First-principles data

crystal & symmetry & case & theory & average electron effective mass [m_0] \\
\hline
ordered In0.5Ga0.5S & - & 2D form, in the unit cell of InGaSe2 & r2SCAN meta-GGA & 0.22 \\
cubic strontium difluoride & - & under biaxial strain of +1% in the (001) plane & PBE+D3(BJ) & 0.52 \\
rocksalt magnesium monosulfide & - & (111)-plane biaxial strain: +2.25%, cell clamped out of plane & RPBE & 0.35 \\
In3GaAl2N6 & P3m1 & +2.4% biaxial strain in the (11-20) plane & vdW-DF-C09 & 0.09 \\